Simulation summary

## rhombohedral BaAg2Pb (No. 166), -2% uniaxial strain along [0001]
DFT-PBEsol results
a: 4.932 Å
lattice constant c: 16.17 Å
calculated density: 8.192 g/cm^3
avg. NN distance rNN: 3.007 Å
min. Ba–1NN distance: 3.296 Å
largest Ba–ligand distance in the first coordination shell: 3.921 Å

## ZnCdSn2O6 (Cm), -0.75% uniaxial strain along [001]
DFT-PBE results
a: 11.68 Å
length of lattice vector b: 3.277 Å
lattice constant c: 7.771 Å
calculated density: 6.027 g/cm^3
avg. NN distance rNN: 2.053 Å
min. Cd–1NN distance: 2.127 Å

## tetragonal SnWO5 (No. 107), at 12 GPa
DFT-PBE results
a: 5.305 Å
lattice constant c: 8.459 Å
calculated density: 5.337 g/cm^3
avg. NN distance rNN: 1.834 Å
min. W–1NN distance: 1.749 Å
largest W–ligand distance in the first coordination shell: 1.849 Å

## orthorhombic Ti4CN3 (No. 65)
DFT-r2SCAN results
a: 6.033 Å
length of lattice vector b: 8.526 Å
lattice constant c: 3.010 Å
calculated density: 5.266 g/cm^3
avg. NN distance rNN: 2.121 Å

## tetragonal MgLaCrO4 (No. 129)
PBE+U results
a: 4.071 Å
lattice constant c: 10.27 Å

## trigonal WMo2S6 (No. 156), +1% uniaxial strain along [11-20]
PBE+D3(BJ) results
a: 3.156 Å
lattice constant c: 17.97 Å
calculated density: 6.047 g/cm^3
avg. NN distance rNN: 2.399 Å
min. W–1NN distance: 2.404 Å
largest W–ligand distance in the first coordination shell: 2.412 Å

## orthorhombic LaBi2 (No. 64)
DFT-PBEsol results
a: 6.552 Å
length of lattice vector b: 6.451 Å
lattice constant c: 18.05 Å
calculated density: 9.694 g/cm^3
avg. NN distance rNN: 3.193 Å

## tetragonal zirconia, +0.75% biaxial strain in the (110) plane
DFT-PBE results
a: 3.631 Å
lattice constant c: 5.320 Å
calculated density: 5.835 g/cm^3
avg. NN distance rNN: 2.079 Å
min. O–1NN distance: 2.079 Å
largest O–ligand distance in the first coordination shell: 2.079 Å
measured: unstrained ZrO2 (tetragonal, P42/nmc): a = 5.11 Å (face-centred fluorite-type cell), density 6.1 g/cm³ (high-temperature form)

## Cd4Se2STe (Pmm2), +3% uniaxial strain along [100]
DFT-r2SCAN results
a: 4.503 Å
length of lattice vector b: 8.776 Å
lattice constant c: 5.998 Å
calculated density: 5.375 g/cm^3
avg. NN distance rNN: 2.634 Å
min. Se–1NN distance: 2.663 Å

## orthorhombic EuMoB2 (No. 74)
PBE+U results
a: 4.337 Å
length of lattice vector b: 5.690 Å
lattice constant c: 10.75 Å

## AuAlSb4O12 (P2/m), +0.8% biaxial strain in the (010) plane
DFT-PBE results
a: 4.609 Å
length of lattice vector b: 9.275 Å
lattice constant c: 5.289 Å
calculated density: 6.633 g/cm^3
avg. NN distance rNN: 2.032 Å
min. O–1NN distance: 1.973 Å

## GaAlN2 (P3m1), +2% biaxial strain in the (11-20) plane
DFT-PBEsol results
a: 3.185 Å
lattice constant c: 5.198 Å
calculated density: 4.609 g/cm^3
avg. NN distance rNN: 1.926 Å
min. N–1NN distance: 1.916 Å
largest N–ligand distance in the first coordination shell: 1.987 Å

## orthorhombic In4NAs3 (No. 25), -1% biaxial strain in the (010) plane
DFT (LDA) results
a: 4.013 Å
length of lattice vector b: 8.287 Å
lattice constant c: 5.640 Å
calculated density: 6.180 g/cm^3
avg. NN distance rNN: 2.376 Å
min. As–1NN distance: 2.555 Å

## YSc2In2N5 (Immm)
DFT-PBE results
a: 3.301 Å
length of lattice vector b: 4.708 Å
lattice constant c: 16.47 Å
calculated density: 6.208 g/cm^3
avg. NN distance rNN: 2.292 Å
min. N–1NN distance: 2.235 Å

## monoclinic Sc5Al2N7 (No. 12), -1.5% biaxial strain in the (001) plane
DFT-PBEsol results
a: 10.05 Å
length of lattice vector b: 3.033 Å
lattice constant c: 9.413 Å
calculated density: 4.388 g/cm^3
avg. NN distance rNN: 2.118 Å
min. N–1NN distance: 2.076 Å

## trigonal BaSrHgAs2 (No. 156), +1.5% uniaxial strain along [1-100]
DFT-PBEsol results
a: 4.650 Å
lattice constant c: 8.060 Å
calculated density: 6.399 g/cm^3
avg. NN distance rNN: 2.990 Å
min. Sr–1NN distance: 3.044 Å
largest Sr–ligand distance in the first coordination shell: 3.680 Å